Calculated properties

rVV10 gives monoclinic Sn$_{3}$NiCo$_{2}$ [C2/m, #12] a density of states N(E) averaged over approximately E$_{F}$ ± 0.2 eV of 0.669 states/eV per atom. revTPSS gives α-VIr [Cmmm] (-1.5% uniaxial strain along [100], other dimensions held) (remark: doubtful: the average over energy may be far from the value at the Fermi level itself, and can even change the other way) a density of states N(E) averaged over approximately E$_{F}$ ± 0.2 eV of 0.583 states/eV per atom. vdW-DF-cx gives tetragonal Cu$_{5}$RhPt$_{2}$ [I4/mmm, #139] a density of states N(E) averaged over approximately E$_{F}$ ± 0.2 eV of 0.866 states/eV per atom. vdW-DF-cx gives trigonal Ga$_{2}$V$_{3}$HfC$_{2}$ [P3m1, #156] a density of states N(E) averaged over approximately E$_{F}$ ± 0.2 eV of 0.524 states/eV per atom. HSE12s predicts that orthorhombic MoNb$_{2}$Hf [Immm, #71] has a density of states N(E) averaged over approximately E$_{F}$ ± 0.2 eV of 0.922 states/eV per atom and an average v$_{F}$ of 4.652 10⁵ m/s. PBEsol gives La2CdCuSi2 [P-6m2] a density of states N(E) averaged over approximately E$_{F}$ ± 0.2 eV of 0.841 states/eV per atom, an isotropic shear modulus μ (Hill approximation) of 38.60 GPa, a Young's modulus E in the Hill approximation of 99.52 GPa, an elastic stiffness coefficient c$_{11}$ of 156.6 GPa, an elastic stiffness coefficient c$_{12}$ of 56.29 GPa and an elastic stiffness coefficient c$_{13}$ of 60.51 GPa. LDA predicts that trigonal Ag$_{2}$Cu$_{3}$Ni [P$\bar{3}$m1, #164] (+2% strain applied along the [0001] axis) has a density of states N(E) averaged over approximately E$_{F}$ ± 0.2 eV of 0.444 states/eV per atom, an elastic strain energy of 3.062 meV atom⁻¹ and a tension-positive uniaxial stress of 3.614 GPa. r²SCAN gives MgCuO2 [Cmme] (-1.5% uniaxial strain along [010]) a density of states N(E) averaged over approximately E$_{F}$ ± 0.2 eV of 0.249 states/eV per atom, an elastic strain energy of 1.634 meV atom⁻¹ and a tension-positive uniaxial stress of -3.760 GPa. HSE06 predicts that tetragonal PdRb$_{2}$F$_{5}$ [P4/mmm, #123] (-2.4% (100) biaxial strain) has a density of states N(E) averaged over approximately E$_{F}$ ± 0.2 eV of 0.051 states/eV per atom, an elastic strain energy of 6.061 meV atom⁻¹ and an average in-plane stress (σ$_{xx}$ + σ$_{yy}$)/2 (tensile > 0) of -2.124 GPa. SCAN gives rhombohedral ScZnSe$_{2}$ [R$\bar{3}$m, #166] a density of states N(E) averaged over approximately E$_{F}$ ± 0.2 eV of 0.530 states/eV per atom and an average v$_{F}$ of 3.270 10⁵ m/s. LDA gives tetragonal CdSb$_{2}$ [I4$_{1}$22, #98] a density of states N(E) averaged over approximately E$_{F}$ ± 0.2 eV of 0.125 states/eV per atom, an isotropic shear modulus μ (Hill approximation) of 14.61 GPa, a Young's modulus E in the Hill approximation of 39.05 GPa, an elastic stiffness coefficient c$_{11}$ of 42.68 GPa, an elastic stiffness coefficient c$_{12}$ of 35.97 GPa and an elastic stiffness coefficient c$_{13}$ of 35.29 GPa. WC+SOC gives Fe4HfSi3 [P4/mmm] (-1% biaxial strain in the (001) plane) (remark: doubtful: the average over energy may be far from the value at the Fermi level itself, and can even change the other way) a density of states N(E) averaged over approximately E$_{F}$ ± 0.2 eV of 0.334 states/eV per atom. r²SCAN+rVV10 gives CsCl-type RuV (+3% (110) biaxial strain) a density of states N(E) averaged over approximately E$_{F}$ ± 0.2 eV of 1.650 states/eV per atom, an average v$_{F}$ of 2.967 10⁵ m/s, an elastic strain energy of 26.88 meV atom⁻¹ and an average in-plane stress (σ$_{xx}$ + σ$_{yy}$)/2 (tensile > 0) of 10.26 GPa. WC gives hexagonal IrTiGe [P$\bar{6}$m2, #187] a density of states N(E) averaged over approximately E$_{F}$ ± 0.2 eV of 0.678 states/eV per atom and an average v$_{F}$ of 4.152 10⁵ m/s. MS2 gives rhombohedral GaHf$_{2}$Si$_{3}$ [R$\bar{3}$m, #166] a density of states N(E) averaged over approximately E$_{F}$ ± 0.2 eV of 0.482 states/eV per atom. r²SCAN+SOC gives tetragonal Al$_{4}$CuRu$_{3}$ [P4/mmm, #123] a density of states N(E) averaged over approximately E$_{F}$ ± 0.2 eV of 0.333 states/eV per atom. r²SCAN gives cubic InCoIrLu [F$\bar{4}$3m, #216] a density of states N(E) averaged over approximately E$_{F}$ ± 0.2 eV of 0.408 states/eV per atom and an average v$_{F}$ of 2.881 10⁵ m/s. WC predicts that trigonal AlCo$_{2}$Ge$_{2}$ [P$\bar{3}$m1, #164] (-2% (0001) biaxial strain) has a density of states N(E) averaged over approximately E$_{F}$ ± 0.2 eV of 0.355 states/eV per atom. PBEsol predicts that hexagonal Al$_{2}$Ge [P6$_{3}$/mmc, #194] has a density of states N(E) averaged over approximately E$_{F}$ ± 0.2 eV of 0.254 states/eV per atom. r²SCAN+rVV10 gives orthorhombic GaNb [Cmcm, #63] a density of states N(E) averaged over approximately E$_{F}$ ± 0.2 eV of 0.245 states/eV per atom and an average v$_{F}$ of 4.646 10⁵ m/s. PBEsol gives hexagonal GaCuMn [P6$_{3}$/mmc, #194] (+0.8% (11$\bar{2}$0) biaxial strain) a density of states N(E) averaged over approximately E$_{F}$ ± 0.2 eV of 0.586 states/eV per atom, a near-E$_{F}$ spin polarization of -33.08 %, a largest atomic spin magnetic moment of 2.943 μB, an elastic strain energy of 1.353 meV atom⁻¹ and an average in-plane stress (σ$_{xx}$ + σ$_{yy}$)/2 (tensile > 0) of 2.053 GPa. vdW-DF-cx gives tetragonal PtNbTa$_{2}$ [P4/mmm, #123] a density of states N(E) averaged over approximately E$_{F}$ ± 0.2 eV of 0.893 states/eV per atom and an average v$_{F}$ of 3.574 10⁵ m/s. HSE06 predicts that orthorhombic AlCuW$_{2}$ [Pmmm, #47] has a density of states N(E) averaged over approximately E$_{F}$ ± 0.2 eV of 0.400 states/eV per atom. PBEsol predicts that ScPtRhIn [F-43m] has a density of states N(E) averaged over approximately E$_{F}$ ± 0.2 eV of 0.735 states/eV per atom, an average v$_{F}$ of 4.585 10⁵ m/s, a Drude plasma energy ħω_p averaged over directions of 5.729 eV and an orientationally averaged ρλ figure of merit of 8.532 10⁻¹⁶ Ω m².